W(110) on In2O3(110) (bixbyite structure)
functional: r2SCAN+rVV10
remark: this method failed a lab check: a work of adhesion's change between two substrates
work of separation (WoS): 2.49 J m-2
work of adhesion W<sub>ad</sub> (at most 2γ_metal): 2.49 J m-2
equilibrium contact angle: 111 deg

sodium fluoride (100)/silver metasilicate (001) interface
functional: r2SCAN+rVV10
work of interfacial separation: 0.341 J m-2
shortest film–substrate distance: 2.22 angstrom
interface dipole Δ: -0.671 eV

zinc oxide (11-20)/beryllium selenide (110) interface
functional: r2SCAN+rVV10
work of interfacial separation: 0.852 J m-2
shortest film–substrate distance: 1.50 angstrom
interface dipole Δ: -0.915 eV

cuprous oxide (111)/barium orthovanadate (0001) interface
functional: r2SCAN+rVV10
work of interfacial separation: 0.909 J m-2
shortest film–substrate distance: 1.90 angstrom
interface dipole Δ: 3.29 eV

potassium fluoride (100)/aluminum arsenide (110) interface, fit 2
functional: r2SCAN+rVV10
work of interfacial separation: 0.359 J m-2
shortest film–substrate distance: 1.73 angstrom
interface dipole Δ: -1.25 eV

zirconium carbide (100)/niobium-tin(100) interface
functional: r2SCAN+rVV10
work of interfacial separation: 2.72 J m-2
shortest film–substrate distance: 2.06 angstrom
work function difference (ZrC minus Nb<sub>3</sub>Sn): 0.320 eV

zinc selenide (110)/gallium phosphide (110) interface
functional: r2SCAN+rVV10
work of interfacial separation: 1.56 J m-2
shortest film–substrate distance: 2.30 angstrom
interface dipole Δ: -0.0756 eV

scandium borate (10-14)/indium borate (10-14) interface
functional: r2SCAN+rVV10
work of interfacial separation: 2.27 J m-2
shortest film–substrate distance: 2.11 angstrom
interface dipole Δ: -0.420 eV

iron(110)/copper aluminum diselenide (110) interface
functional: r2SCAN+rVV10
remark: this method failed a lab check: work of separation
work of interfacial separation: 2.09 J m-2

lithium telluride (110)/monoclinic gallium oxide (100) interface
functional: r2SCAN+rVV10
work of interfacial separation: 0.336 J m-2
shortest film–substrate distance: 2.00 angstrom
interface dipole Δ: 0.647 eV

Fm-3m Ag(111) on P-31m Ta2N(0001)
functional: r2SCAN+rVV10
work of interfacial separation: 3.24 J m-2
shortest film–substrate distance: 2.70 angstrom
work function difference (Ag minus Ta<sub>2</sub>N): -0.459 eV

hexagonal boron nitride (0001)/scandium aluminate (110) interface
functional: r2SCAN+rVV10
work of interfacial separation: 0.426 J m-2
shortest film–substrate distance: 2.54 angstrom
interface dipole Δ: -0.321 eV